{"compound": "SnV₂", "space_group": "I4/mmm, No. 139", "method": "rSCAN", "computed band gap [eV]": 0.00}